[r2SCAN molecular dynamics] F-covered Si(111) with one F adsorbed on each first-layer Si atom, recoil ejection of SiF from the surface, individual trajectory after a 7.628 eV surface-normal kick toward the vacuum on SiF as a whole, linked to the slab by 3 Si–Si bonds, its Si located 1.61 Å below the uppermost atom, 1.15 nm² cell at 0 K: SiF restoring force (t = 114.57 fs) = 0.28 eV/Å